{"compound": "the reaction RuCp2* → Ru(Cp)* + (Cp)* on Ru(0001) precovered with 10.1 O per nm²", "system": "1.59 nm² cell", "method": "r2SCAN+rVV10//rev-vdW-DF2", "remark": "the same calculation in rev-vdW-DF2 missed its lab check on clean surfaces' barriers; DFT didn't follow the whole path; it binds differently on the clean surface; the clean surface's value is doubtful", "energy of the transition state less that on the clean surface, both relative to the gas [eV]": 1.06}